TlYS2 (R3m); HSE06; calculated smallest direct gap: 3.321 eV
Pb3HgSnS5 (R3m); LC-ωPBE; calculated smallest direct gap: 4.482 eV
Zn2SeTe (P-4m2), +1.5% uniaxial strain along [001]; HSE06; calculated smallest direct gap: 1.919 eV [lab value: unstrained ZnSe0.5Te0.5 (alloy, F-43m): band gap = 2.12 eV]
Ga$_{2}$MgN$_{4}$Si (I$\bar{4}$2m, No. 121); HISS; calculated smallest direct gap: 5.279 eV